PBEsol predicts that CsCl-type TiCo (remark: doubtful) has a density of states N(E) averaged over approximately EF ± 0.2 eV of 1.383 states/eV per atom and a mean magnitude of the group velocity on the Fermi surface of 3.135 10⁵ m/s.
r2SCAN+rVV10 predicts that WTiSSe3 (P3m1) (-1.5% biaxial strain parallel to (0001)) has a density of states N(E) averaged over approximately EF ± 0.2 eV of 0.138 states/eV per atom.
r2SCAN gives RuIrCu2Al5 (Pmm2) a density of states N(E) averaged over approximately EF ± 0.2 eV of 0.479 states/eV per atom, a spin polarisation in the vicinity of the Fermi level of -25.14 % and a largest atomic spin magnetic moment of 1.322 μB.
LAK predicts that TiMo3CN3 (P3m1) (+1.6% biaxial strain parallel to (0001)) has a density of states N(E) averaged over approximately EF ± 0.2 eV of 0.341 states/eV per atom.
PBE gives cubic Laves phase yttrium dialuminide a density of states N(E) averaged over approximately EF ± 0.2 eV of 0.587 states/eV per atom.
PBEsol gives AgIn (P-3m1) (remark: doubtful: the k-mesh, or the interpolation on it, may be too coarse) a density of states N(E) averaged over approximately EF ± 0.2 eV of 0.377 states/eV per atom and a mean magnitude of the group velocity on the Fermi surface of 8.991 10⁵ m/s.
PBE gives Pt3Zn3Ga2 (Pmm2) a density of states N(E) averaged over approximately EF ± 0.2 eV of 0.420 states/eV per atom.
PW91 gives niccolite (nickel arsenide) (-1% biaxial strain parallel to (10-10)) a density of states N(E) averaged over approximately EF ± 0.2 eV of 0.564 states/eV per atom and a mean magnitude of the group velocity on the Fermi surface of 5.386 10⁵ m/s.
r2SCAN gives PtInSn (F-43m) a density of states N(E) averaged over approximately EF ± 0.2 eV of 0.305 states/eV per atom and a mean magnitude of the group velocity on the Fermi surface of 10.99 10⁵ m/s.
r2SCAN gives Mo6BC3 (Amm2) a density of states N(E) averaged over approximately EF ± 0.2 eV of 0.542 states/eV per atom.
PBEsol gives CsCl-type ScPt a density of states N(E) averaged over approximately EF ± 0.2 eV of 0.586 states/eV per atom, a mean magnitude of the group velocity on the Fermi surface of 7.666 10⁵ m/s, a Hill shear modulus of 44.72 GPa, a VRH-averaged elastic modulus E of 122.1 GPa, a C11 of 190.5 GPa and a C12 of 131.1 GPa.
PBE gives HfPt2SeTe5 (P3m1) a density of states N(E) averaged over approximately EF ± 0.2 eV of 0.266 states/eV per atom.
vdW-DF-cx predicts that Hf2CN (R-3m) has a density of states N(E) averaged over approximately EF ± 0.2 eV of 0.217 states/eV per atom and a mean magnitude of the group velocity on the Fermi surface of 9.357 10⁵ m/s.
LDA gives Pb2Ga2Te5 (P-3m1) (-1% biaxial strain parallel to (11-20)) a density of states N(E) averaged over approximately EF ± 0.2 eV of 0.404 states/eV per atom.
PBEsol predicts that Nb2W3 (Fmmm) (-1.5% biaxial strain parallel to (001)) has a density of states N(E) averaged over approximately EF ± 0.2 eV of 0.494 states/eV per atom, a strain energy of 10.09 meV atom⁻¹ and a mean in-plane normal stress in the tension-positive convention of -6.689 GPa.
SCAN gives TiCoNiAl (P4mm) a density of states N(E) averaged over approximately EF ± 0.2 eV of 0.893 states/eV per atom and a mean magnitude of the group velocity on the Fermi surface of 2.749 10⁵ m/s.
PW91 predicts that CoNiGe2Si2 (R-3m) ([1-100]–[0001] shear strain: +1.12%) has a density of states N(E) averaged over approximately EF ± 0.2 eV of 0.253 states/eV per atom, a strain energy of 0.274 meV atom⁻¹ and a shear stress component of 0.532 GPa.
PBE predicts that Ag6InSn (P4/mmm) has a density of states N(E) averaged over approximately EF ± 0.2 eV of 0.258 states/eV per atom.
LDA predicts that TiMoN2 (P3m1) has a density of states N(E) averaged over approximately EF ± 0.2 eV of 0.440 states/eV per atom and a mean magnitude of the group velocity on the Fermi surface of 2.459 10⁵ m/s.
PBE+D3 gives Cd4S3Se (C2/m) a density of states N(E) averaged over approximately EF ± 0.2 eV of 0.062 states/eV per atom.
r2SCAN predicts that PtCu3 (Pm-3m) has a density of states N(E) averaged over approximately EF ± 0.2 eV of 0.406 states/eV per atom and a mean magnitude of the group velocity on the Fermi surface of 5.778 10⁵ m/s.
r2SCAN+rVV10 predicts that RbZr2PCl6 (P4/mmm) has a density of states N(E) averaged over approximately EF ± 0.2 eV of 1.209 states/eV per atom.
PBE predicts that RhCo (R-3m) has a density of states N(E) averaged over approximately EF ± 0.2 eV of 1.405 states/eV per atom, a mean magnitude of the group velocity on the Fermi surface of 3.675 10⁵ m/s, a spin polarisation in the vicinity of the Fermi level of -28.37 % and a largest atomic spin magnetic moment of 1.899 μB.
WC gives Na3Sb (Pmm2) (on the lattice of Ag3Sb) (remark: doubtful) a density of states N(E) averaged over approximately EF ± 0.2 eV of 0.257 states/eV per atom.